* clean anatase TiO$_{2}$(101) with adsorbed SiH$_{3}$Cl, coverage 0.86 per nm², reacted: split into SiH3 (on O) and Cl (on Ti), 1 Si-Cl bond opened: HSE06-D3//r²SCAN+rVV10 (remark: not checked against measurements; other products may be lower) energy of reactive adsorption from the gas phase, negative for exothermic adsorption -1.33 eV
* a vacancy of Mo beside an adatom of H in free-standing monolayer 2H-MoS2: hybrid DFT (HSE06) (remark: such sites, shapes and spins missed their lab check) total magnetic moment (spin only) in charge state +1 0.0 μ_B, d$_{min}$(H–S) in charge state +1 1.35 Å, Δz of H above the outermost atomic plane (q = +1) 1.15 Å, Bader charge on H (q = +1) 0.03 e, total magnetic moment (spin only) in charge state 0 1 μ_B, d$_{min}$(H–S) in charge state 0 1.35 Å
* the reaction Al(C2H5)3* + TaCl5* → Al(C2H5)3Cl* + TaCl4* on Al-terminated Al3Ta(110): r²SCAN+rVV10//rev-vdW-DF2 (remark: the same calculation in rev-vdW-DF2 missed its lab check; the program warned about an electronic state; close to its periodic image, so may depend on the cell's size; a lower path, on which other bonds change too, may exist; a much lower path may exist; no saddle was found on the path; further bonds break past the saddle) energy barrier of the proposed pathway from the isolated adsorbed reactants 1.87 eV
* 2H-WSe$_{2}$ (space group P63/mmc) doped with 2.0×10²¹ cm⁻³ nitrogen occupying 6.25% of the selenium sites, bulk layered crystal, periodic array of neutral dopants, at the undoped r2SCAN+rVV10 lattice, no spin-orbit coupling: LAK on r²SCAN+rVV10 geometries (remark: not checked against measurements; its carriers are neither clearly free nor bound) energy of the conduction valley at 0.25 of the way from K to H relative to the band edge (undoped host) 0.263 eV, change on doping in the energy of the conduction valley at 0.25 of the way from K to H relative to the band edge -0.309 eV, depth of the valence valley at K below the valence band edge (undoped host) 0.222 eV
* α-Al$_{2}$O$_{3}$, point defect Zn$_{\mathrm{i}}$, charge +2: PBEsol (partly with r²SCAN force constants) + T-matrix (remark: not checked against measurements; the defect's scattering is probably a little low; a weak resonance can come from the cell's size) resonance frequency for phonon scattering 4.2 THz
* MgCl$_{2}$(10-14) surface, reaction MgH* + Cl* → Mg vacancy + MgHCl(g) at a top Mg atom (originally bonded to 5 Cl), 1.56 nm² cell: RPBE//r²SCAN+rVV10 (remark: not checked against measurements) desorption energy of the etching product 1.88 eV
* reaction SiH3OC(CH3)(CHC(CH3)(O))* → SiH2OC(CH3)(CHC(CH3)(O))* + H* on Sc/Si-terminated ScSi(010) (axes c < a < b): rev-vdW-DF2 (remark: it probably has a faster way to split) Si-H bond length in the transition state (breaking bond) 2.83 Å, magnitude of the TS imaginary frequency with the slab atoms held fixed 198 1/cm, net charge on the adsorbate at the saddle point (Bader partitioning) -2.36 e, ΔE$_{ZPE}$‡ for the forward reaction -0.10 eV
* reaction Ti(N(CH3)2)* → Ti* + N(CH3)2* on Al-terminated γ-TiAl(110): r²SCAN+rVV10//rev-vdW-DF2 (remark: the same calculation in rev-vdW-DF2 missed its lab check; the energy of spin polarization is rev-vdW-DF2's; the slab's lower magnetic state isn't used) forward activation barrier from the adsorbed reactant 1.15 eV
* gas-phase reaction Ru(acac)2(CO)2 + NH3 → Ru(NH2)(acac)(CO)2 + Hacac, acac: acetylacetonato: ωB97M(2)//PBE0-D3(BJ) (remark: not checked against measurements; the saddle lies below the separated products; a lower saddle may have been missed; the barrier from the reactants' complex may be much higher) ΔH^‡ at 298 K for one step, referenced to isolated reactants 97.6 kJ/mol
* electron-induced heterolytic cleavage SiH$_{3}$I → SiH$_{3}$⁺ + I⁻ in the gas phase: r²SCAN-D4//ωB97X-D3(BJ) (remark: not checked against measurements) reaction threshold energy from thermochemistry at 0 K 8.37 eV
* gas-phase reaction Si(CH3)3(NHSi(CH3)3) + cyclo[CH2SiH2CH2SiH2] → Si(CH3)3(CH2SiH2CH2SiH2NHSi(CH3)3), second reactant: a molecular model of a carbosilane ring of two Si; surface modeled: a low-k organosilicate: transition-state theory with Eckart tunneling on ωB97M-V//ωB97X-D3(BJ) (remark: not checked against measurements) base-10 logarithm of the high-pressure-limit probability of reaction per collision at 100 °C -30.2, base-10 logarithm of the high-pressure-limit probability of reaction per collision at 200 °C -25.5, base-10 logarithm of the high-pressure-limit probability of reaction per collision at 300 °C -22.4, base-10 logarithm of the high-pressure-limit probability of reaction per collision at 400 °C -20.2
* the gas-phase dissociative ionization e⁻ + ZnMe2(PH3) → ZnMe(PH3) + CH3⁺ + 2 e⁻: B2GP-PLYP-D3(BJ)//ωB97X-D3(BJ) (remark: not checked against measurements) reaction threshold energy from thermochemistry at 0 K 12.86 eV
* amorphous InGaZnO4, O atom (neighbours Ga at 1.85 Å (which has 4 O), Zn at 1.94 Å (4 O), Ga at 1.95 Å (5 O)), defect-free, quenched sample 8: HSE06 ΔSCF on r²SCAN geometries (remark: not checked against measurements; a learned potential made the glass) ΔBE(O 1s) relative to the O mean in the defect-free film -0.49 eV
* Cl atom loss from gas-phase LuCl$_{2}$⁻ to give LuCl⁻: ωB97M-V//ωB97X-D3(BJ) (remark: not checked against measurements) dissociation energy (T = 0 K) 5.98 eV
* Cl at the coincidence interface of Rh(111) with two sheets of graphene, one solute atom per 0.81 nm², matched at 13:16 surface cells, rotated by 13.9°, graphene strained by -1.6% and -1.6%: RPBE+D4 (remark: not checked against measurements; an idealized interface, with no sites tried inside the graphene) minimum segregation energy over all sites, relative to a substitutional site in bulk Rh (negative if bound) -2.95 eV
* cyclo[C(C)CHCHCHCHCH]* → CHCHCHCHCHCC* on Mo(110): harmonic transition-state theory on optB88-vdW//rev-vdW-DF2 (remark: the same calculation in rev-vdW-DF2 missed its lab check on barriers) lg(k$_{fwd}$/s⁻¹) at 200 °C 5.2, lg(k$_{fwd}$/s⁻¹) at 300 °C 6.6, lg(k$_{fwd}$/s⁻¹) at 400 °C 7.6, log10(k$_{rev}$/s⁻¹) at 300 °C 2.9
* tetragonal (P42/nmc) ZrO2 with Y on 12.5% of the cation sites and compensating vacancies on 3.12% of the O sites, with the dopants clustered on neighbouring sites, stress-free, Zr28Y4O62 cell: hybrid DFT (HSE06) (remark: not checked against measurements) shortest cell edge in the pseudocubic setting 5.113 Å, intermediate pseudo-cubic cell parameter 5.114 Å, longest pseudocubic axis 5.169 Å
* gaseous LaCp2(iPr): PBE0-D3(BJ) permanent electric dipole moment 2.65 D, orbital energy of the HOMO -5.30 eV, calculated E$_{gap}$ (HOMO-LUMO) 4.07 eV, zero-point vibrational energy (ZPVE) 677.3 kJ/mol, S° at T = 298 K 511 J/(mol K), harmonic ν̃ of the most intense IR band 781 1/cm
* Σ11 (110) twist grain boundary in fcc Cu: LAK + Landauer transport (remark: the same calculation in r2SCAN missed its lab check) specific resistance (resistance × area) 0.229 fΩ m², average reflection probability R 21.1 %, G/A (Landauer) 0.9234 ×10¹⁵ S/m²
* a-InGaZnO (In:Ga:Zn = 1:1:4), Ga atom (bonded to 4 O at 1.79 to 1.91 Å), defect-free, quenched sample 2: DFT (r2SCAN) (remark: such values missed their lab check; a learned potential made the glass) NQCC C_Q for Ga-71 -17.9 MHz, electric-field-gradient (EFG) asymmetry η 0.74
* rutile GeO$_{2}$ [P4$_{2}$/mnm, no. 136], Vac$_{\mathrm{Ge}}$–F$_{\mathrm{O}}$ center, charge -3, atom: F with 2 Ge at 1.90 to 1.91 Å, part of the defect: PBEsol ΔSCF on r²SCAN geometries (remark: such values missed their lab check, which had only other elements) F 1s core-level binding energy shift relative to substitutional F on the O site in charge state +1 -2.10 eV
* F/TaSi$_{2}$(10-12) adlayer system with atomic F on the Si termination, 1.53 nm² cell: RPBE//rev-vdW-DF2 (remark: not checked against measurements; the surface itself rearranges; lies above a mixture of thinner and denser layers in rev-vdW-DF2) E$_{f}$ per adsorbate at 7.9 nm⁻² (average, referenced to F$_{2}$(g)) -3.61 eV
* electron-induced heterolytic cleavage RuOCl → RuCl⁺ + O⁻ in the gas phase: CCSD(T)//ωB97X-D3(BJ) (remark: not checked against measurements; some of this molecule's thresholds have a large triples correction; a ground state's spin is unsure) reaction threshold energy from thermochemistry at 0 K 11.54 eV
* gaseous OsMe⁻, triplet, anion of: methylosmium: PBE0-D3(BJ)//ωB97X-D3(BJ) (remark: a ground state's spin is unsure) quintet–triplet electronic energy gap (E$_{Q}$ − E$_{T}$) 0.17 eV